Simulation summary

α-cristobalite SiO<sub>2</sub>(101) slab bearing 4.9 single silanols (≡Si-OH) per square nanometer of surface, band of the bend of OH bonded to Si (mixed with the Si-O stretch of OH bonded to Si; motion of the slab's own bonds; the higher in wavenumber of 2 such; 2 modes per cell) at the reacting site after the step O-SiMe3* + AlCl3 → O-AlCl2* + SiMe3Cl (earlier: SiMe3(NMe2) binds at O-H and loses NMe2 as HNMe2), 1.6 nm² cell | r2SCAN+rVV10 (remark: such values missed their lab check in r2SCAN+rVV10; the product may have lower forms) | harmonic wavenumber of the band's lowest mode 964 cm-1 | harmonic wavenumber of the band's highest mode 986 cm-1